Pb₄GeCSn₂ in P4̄m2, 2 + 2 superlattice; GGA-PBEsol; density: 7.711 g/cm³; mean distance to the nearest neighbour: 2.651 Å
ZnIn₂S₄, isolated sheet, two layers, turned 180°, S over Zn; PBE+D3(BJ) (remark: doubtful); density of states within about 0.2 eV of the Fermi level: 0.100 states/eV per atom